| Formula | Space group | Theory | Average volume per atom [Å³/atom] |
|---|---|---|---|
| Ca2Ti6O11N2 | Cm | r2SCAN | 12.2 |